Calculations on half-Heusler YNiSb(1 0 0) (top layer Ni, then YSb) with r²SCAN yield a work function Φ of 3.45 eV. With r²SCAN, we obtain for V_{Mg}^{×} in Sm4Mg3Co2 (#10) (1b lattice site, (x, y, z) = (0, 0.5, 0), Mg-rich chemical potential limit) a formation energy of the unrelaxed defect of 1.45 eV and a net magnetic moment change without the 4f contribution of 0.4 μ_B.